When the gas-phase ion-pair formation e⁻ + SiClI → SiI⁺ + Cl⁻ + e⁻ is calculated with PBE0-D3(BJ)//ωB97X-D3(BJ) (remark: not checked against measurements), the minimum energy thermochemically required for the reaction at 0 K is 8.07 eV.